DFT results

Cu3GeO4 (110) in Pmn2_1, no. 31, d_slab = 8.3 Å by LDA (remark: doubtful: it includes the strain energy of another functional's geometry) -> surface formation energy 0.81 J/m^2
Ca3NbVO8 in Cm by CHGNet 0.3.0 (machine-learned potential) (remark: doubtful: the cell and its end members may not have kept one structure) -> mixing enthalpy with respect to C2/m Ca3V2O8 and C2/m Ca3Nb2O8 4.706 meV atom⁻¹
TaHfCN (11-20) in R-3m, no. 166, d_slab = 6.3 Å by HISS -> electron work function 3.49 eV
Ru2CuAl in P4/mmm by PBEsol -> theoretical E_gap 0.00 eV
SnPdLa in Pnma, no. 62 by HSEsol -> DOS within ~0.4 eV of EF 0.563 states/eV per atom
W2Mo in C2/m, Mn substituting for W (next to 6 Mo and 2 W), 1 in 16 by SevenNet-0 (machine-learned potential) -> substitution energy -0.34 eV
C15 Co2Nb, Bi-on-Co substitution (Bi_{Co}), substitution level 1/16 by r²SCAN-L (remark: doubtful: it includes the strain energy of another functional's geometry) -> substitution energy 2.10 eV
ZnIr7 in Fm-3m, no. 225, neutral Zn antisite on the Ir site (Zn_{Ir}) (next to 12 Ir), 32-atom cell, Ir-rich growth conditions by PET-OMAD-S (machine-learned potential) -> formation energy 0.69 eV
Sc2Y2CSb2 in I4/mmm, no. 139 by PET-MAD-S 1.6 (machine-learned potential) -> heat of formation -1.14 eV atom⁻¹
3R-AgScO2 (11-20), d_slab = 4.8 Å by r2SCAN -> ionization potential 4.81 eV
lithium bromide (LiBr) in P4_2/mnm, no. 136, S-on-Br substitution (S_{Br}), substitution level 1/16 by r2SCAN -> total spin magnetic moment of the cell 1 μ_B, maximum site-projected spin moment 0.516 μ_B
SnAt2 in P63mc, sheet, 3 layers by N12-SX -> theoretical smallest valence-to-conduction band gap at the same k-point 1.832 eV, harmonic mean of the directional hole effective masses 2.382 m0